Computed values

The (010) surface of MnP-type PdGe (Pnma) (5.3 Å film) was studied in r2SCAN meta-GGA, where its electronic density of states near the Fermi level (within about 0.4 eV) equals 0.423 states/eV per atom.
RuGeS (Pmn21) was studied in PET-OMat-S (machine-learned potential), where its V/N equals 16.2 Å3/atom.
Within DFT-LDA, a neutral Nb vacancy in tetragonal ordered Ba0.5Sr0.5NbO3 (P4/mmm, #123) (relative to the pure elements, supercell of 30 atoms) (remark: doubtful: it includes the strain energy of another functional's geometry) is found to have a formation energy E_f of 3.72 eV.
Within revPBE, a (11-20)-oriented NiAs-type CrSb surface (6.0 Å thick layer) is found to have a total magnetic moment per atom of 1.55 μB per atom.
Measurements on MgF2 (P42/mnm) find a formation enthalpy of -1123.4 kJ/mol, or -3.8811 eV/atom (298 K). PdF2-type MgF2 was studied in SevenNet-l3i5 (machine-learned potential), where its formation energy equals -3.51 eV/atom.
A neutral H interstitial defect in trigonal ordered MgS0.25Te0.75 (P3m1, #156) (32 atoms per supercell) was studied in GGA-PBE, where its largest host-atom relaxation distance equals 0.265 Å.
Neutral antisite Bi on the Na sublattice in hexagonal Bi3Na (P63/mmc, #194) (24-atom simulation cell, Bi-rich chemical potentials) was studied in GGA-PBEsol, where its formation energy E_f equals 0.71 eV.
Within GGA-PBEsol, a Co-on-Fe substitution in L21 SnFe2Ti (12.5% Co doping) is found to have a unit-cell parameter a of 5.966 Å, an average of the 8 shortest interatomic distances from the doping site of 2.584 Å and a volumetric strain based on volume per atom of 0.294 %.
Within PET-OMAD-S (machine-learned potential), the (100) surface of CaZn2Ge2 (P4/nmm) (6.3 Å film) is found to have a surface formation energy of 0.79 J/m2.
The (11-20) surface of LiGaSe2 (R3m) (8.1 Å film) was studied in optB88-vdW (remark: doubtful: it includes the strain energy of another functional's geometry), where its surface formation energy equals 0.40 J/m2.
Within WC, monoclinic ordered Hf0.5Ti0.5S2 (P2/m, #10) (remark: doubtful: it includes the strain energy of another functional's geometry) is found to have a mixing enthalpy with respect to P-3m1 HfS2 and P-3m1 TiS2 of 19.91 meV per atom.
A Br-on-Te substitution in rhombohedral SbScSe2Te (R3m, #160) (substitution level 1/7) was studied in PBE+D3(BJ), where its unit-cell parameter a equals 3.969 Å, its unit-cell parameter c equals 28.69 Å, its average of the 3 shortest interatomic distances from the doping site equals 2.761 Å and its volumetric strain based on volume per atom equals -0.490 %.
a (100)-oriented orthorhombic ordered In0.4Ga0.2Al0.4Sb surface (Imm2, #44) (6.8 Å thick layer) was studied in DFT-LDA, where its E_vac − E_CBM equals 4.69 eV.
Within GGA-PBEsol, a (11-20)-oriented trigonal AlInNSb surface (P3m1, #156) (3.9 Å thick layer) is found to have a calculated energy gap of 1.47 eV.
Within GGA-PBE, a (001)-oriented cubic CuSe2 surface (Pa-3, #205) (12.0 Å thick layer) is found to have an electronic density of states near the Fermi level (within about 0.2 eV) of 0.556 states/eV per atom.
In experiments on BN (cubic, F-43m), the electron affinity is -0.3 eV. Within GGA-PBE, the (10-10) surface of w-BN (P63mc) (8.9 Å film) is found to have an E_vac − E_CBM of 2.59 eV.
A neutral Hf vacancy in hexagonal ordered Hf0.5Ti0.5N (P-6m2, #187) (relative to the pure elements, supercell of 36 atoms) was studied in PET-OMat-S (machine-learned potential), where its formation energy E_f equals 3.33 eV.
triclinic AlScGa2O6 (P1, #1) was studied in GGA-PBEsol, where its average electron effective mass equals 0.35 m_0.
Within GGA-PBEsol, an As-on-Ge substitution (site 2 of 2) in G-phase Ni16Hf6Ge7 (substitution level 1/7) is found to have a unit-cell parameter a of 11.46 Å, an average of the 8 shortest interatomic distances from the doping site of 2.336 Å and a volumetric strain based on volume per atom of -0.031 %.
Neutral antisite Sn on the Ge sublattice (next to 3 Ge and 1 Sn) in trigonal SnGe4Si (P3m1, #156) (relative to the pure elements, supercell of 24 atoms) was studied in optB86b-vdW (remark: doubtful: it includes the strain energy of another functional's geometry), where its formation energy E_f equals 0.19 eV.
Within r2SCAN+rVV10, trigonal ordered In0.25Ga0.75Se (P3m1, #156) is found to have a calculated widest band gap in the vicinity of the Fermi level of 0.955 eV and a calculated HOMO-LUMO energy gap ΔEHL of 0.955 eV.
a (11-20)-oriented trigonal GaInNAs surface (P3m1, #156) (5.6 Å thick layer) was studied in GGA-PBE, where its E_vac − E_CBM equals 4.56 eV.
A 2D sheet of monoclinic ordered SnS0.5Se1.5 (Cm, #8) (3-layer slab) was studied in TPSS (remark: doubtful), where its ionization energy equals 5.96 eV.
The (11-20) surface of Pb5S2Se2Te (R-3m) (4.3 Å film) was studied in GGA-PBEsol, where its E_vac − E_CBM equals 3.29 eV.